{"compound": "Y2Ni4As3P", "space_group": "P-4m2", "method": "r²SCAN", "bulk modulus [GPa]": 138}
{"compound": "BaCaSe2", "space_group": "P4/nmm", "method": "r2SCAN + SOC", "valence spin splitting [meV]": 0.00, "valence spin splitting coefficient α [eV Å]": 0.00, "conduction spin splitting [meV]": 0.00, "conduction spin splitting coefficient α [eV Å]": 0.00}
{"compound": "Na2Au", "space_group": "I4/mcm", "method": "r²SCAN", "interband ε2 (3 eV)": 1.6, "interband ε2 (5 eV)": 2.0}
{"compound": "SnSe", "space_group": "Fmm2", "method": "r2SCAN+rVV10", "mean Bader basin volume (Sn) [Å³]": 25.9, "mean Bader basin volume (Se) [Å³]": 31.6}
{"compound": "MgSnF4", "space_group": "Cmc21", "method": "r2SCAN shifted to the HSE06 gap", "refractive index at 589 nm (along a)": 1.69, "refractive index at 589 nm (along b)": 1.68, "refractive index at 589 nm (along c)": 1.67}
{"compound": "Ag3PuI2Cl6", "space_group": "C2/m", "method": "r2SCAN+U", "mean Bader charge (Ag) [e]": 0.59, "mean Bader charge (Pu) [e]": 2.28, "mean Bader charge (I) [e]": -0.21, "mean Bader charge (Cl) [e]": -0.60}
{"compound": "YIn2GaBr6", "space_group": "R3", "method": "r2SCAN+rVV10 shifted to the HSE06 gap", "refractive index at 589 nm (across c)": 2.25, "refractive index at 589 nm (along c)": 2.17}
{"compound": "Sr2Ag4GaSn3", "space_group": "P-4m2", "method": "r²SCAN", "interband ε2 (0.5 eV)": 60, "interband ε2 (0.75 eV)": 39, "interband ε2 (1 eV)": 24, "interband ε2 (1.25 eV)": 23, "interband ε2 (1.5 eV)": 15, "interband ε2 (2 eV)": 7.1}